Calculated properties

[r2SCAN+rVV10] 1H-WS2 monolayer, free-standing, with two side-by-side S vacancies in the upper S plane and one Nb atom, adsorbed state for incidence from below: Bader charge of Nb = 1.16 e, Hirshfeld moment of Nb = 2.43 μB, net spin moment = 3 μB, shortest Nb-S distance = 2.39 Å, shortest Nb-W distance = 2.97 Å
[r2SCAN meta-GGA] ScAl [Pm-3m], Nb substituting for Al: Bader charge of Nb = -0.99 e, magnetic moment of Nb = 0 μB, relaxation volume = 6.0 Å³, shortest Nb-Sc distance = 2.93 Å, shortest Nb-Al distance = 3.25 Å
[r2SCAN meta-GGA] Ti2CN [I4_1/amd], Nb substituting for Ti, chemically ordered alloy: Bader charge of Nb = 1.95 e, magnetic moment of Nb = 0 μB, relaxation volume = 2.8 Å³, shortest Nb-C distance = 2.13 Å, shortest Nb-N distance = 2.16 Å
[r2SCAN meta-GGA] TiB2 [P6/mmm], additional atom of niobium, kick-out configuration on an Ti site: Bader charge of Nb = 1.44 e, magnetic moment of Nb = 0 μB, relaxation volume = 22.4 Å³, shortest Nb-B distance = 2.40 Å, shortest Nb-Ti distance = 3.06 Å
[r2SCAN meta-GGA] an extra Nb atom in amorphous Si3N4, charge +1, mean over cells' lowest sites (remark: a learned potential made the glass; the guest binds to a flaw of the glass in some cells): Bader charge of Nb = 1.58 e, net spin moment = 1 μB